First-principles data

rutile germanium dioxide, defect pair of a Ge vacancy defect and a Sb dopant on a Ge site (VGe–SbGe), charge -3, atom: Sb with 6 O at 1.86 to 2.05 Å, part of the defect by r2SCAN meta-GGA -> QTAIM atomic charge of Sb in the ground state 3.12 e
aqueous conversion of [TaO(C6H8N3O2)(OH)2] (distorted octahedral, singlet, ligand bound by 1 amine N, 1 carboxyl O and 1 ring N, protonated at ring N) to [TaO(C6H8N3O2)(OH)2(H2O)] (octahedral, singlet, ligand bound by 1 amine N and 1 carboxyl O, protonated at ring N), balanced by liquid water; ligand, in any protonation state: L-histidinate by PBE0-D3(BJ)/SMD//B3LYP-D4 with no outer waters (remark: not checked against measurements) -> standard Gibbs energy change at 25 °C 17.5 kJ/mol